Simulation summary

According to PBEsol on HSE06 geometries, a nearest-neighbor La_Hf–Ta_Hf pair in m-hafnium dioxide (q = -1, S = 1/2, approximately C1 symmetry) has a sum of Hf atomic spin populations of 0.15 electrons, a sum of La atomic spin populations of 0.01 electrons, a sum of O atomic spin populations of 0.30 electrons and a sum of Ta atomic spin populations of 0.54 electrons.